DFT results

## Sr₄PtCu₃ (space group Pmm2, orthorhombic)
r2SCAN meta-GGA results
calculated band gap: 0.00 eV

## NiSbAs (space group Pmn2₁, orthorhombic)
r2SCAN meta-GGA results
states at the Fermi level per eV per atom of its element (Ni 3d): 0.47
states at the Fermi level per eV per atom of its element (Sb 5s): 0.078
states at the Fermi level per eV per atom of its element (Sb 5p): 0.30
states at the Fermi level per eV per atom of its element (As 4s): 0.056
states at the Fermi level per eV per atom of its element (As 4p): 0.34

## Ca₂MnRh₄Sb₃ (space group P-4m2, tetragonal)
r2SCAN meta-GGA results
electrons per atom (filled shells, Sb 5p): 3.6
band centre from the Fermi level (filled shells, Sb 5p): -3.93 eV

## BaAc2MnS5 (space group I4/mcm)
r2SCAN+rVV10 results
largest spin moment within a sphere: 3.99 μB

## FrNiVF₆ (space group Imma, orthorhombic)
r2SCAN+U results
field gradient Vzz (V): -8.47 ×10²¹ V/m²
field gradient's asymmetry (V): 0.12
quadrupole coupling size (V): 10.7 MHz
highest NQR line (V): 2.28 MHz

## Y4CoAu3 (space group P4/mmm)
r2SCAN meta-GGA results
reflectance (450 nm): 36 %
reflectance (550 nm): 38 %
reflectance (633 nm): 45 %
reflectance (650 nm): 47 %

## Ti₂Ta₃Al₃ (space group Pmmm, orthorhombic)
r2SCAN meta-GGA results
permittivity at 633 nm (ε1): -2.4
permittivity at 633 nm (ε2): 21

## Ti₂BiSe (space group P2₁/c, monoclinic)
r2SCAN meta-GGA results
states at Fermi level with spin-orbit coupling: 0.26 per eV per atom